According to HSE06, a (110)-cut slab of Hf2NbGa (approximately 7 Å thick) has a work function of 4.49 eV. At the r2SCAN level, the (001) V2Pt surface [I4/mmm] (thickness t = 11.8 Å) shows a work function of 4.85 eV. At the HSEsol level, the (100) ZrTi2In5 surface [I4/mmm] (thickness t = 4.3 Å) shows a work function of 4.03 eV. According to rVV10, the (110) FeW3 surface [Fm-3m] (thickness t = 6.5 Å) has a work function of 5.05 eV. Measurements on Ag (fcc, Fm-3m) find a work function of 4.3 eV. According to BLYP, the (311) surface plane of silver (Ag) (thickness t = 15.9 Å) (remark: doubtful) has a work function of 4.05 eV. According to PBEsol, a (001)-cut slab of LiInF3 (around 13 Å in thickness, indices relative to the ordered structure's axes, outermost In exchanged for Tl) has a work function of 6.31 eV. At the r2SCAN+rVV10 level, the (100) Ba4PBiO surface [I4mm] (thickness t = 7.7 Å) shows a work function of 2.61 eV. According to HSE06, the (100) BaAu2GaAl surface [P4/nmm] (thickness t = 4.6 Å) has a work function of 3.26 eV. According to HSE06, the (100) CaMgGa3 surface [I-4m2] (thickness t = 8.5 Å) has a work function of 3.71 eV. At the SOGGA level, the (100) surface of La4CoBi2 [I4/mmm] (5.0 Å film) shows a work function of 2.72 eV. At the HSE06 level, the (001) LaNiGe2 surface [Pnma] (thickness t = 5.2 Å) shows a work function of 3.68 eV. According to PBEsol, the (100) surface of Zr4RhGa [I422] (9.9 Å film) has a work function of 3.46 eV.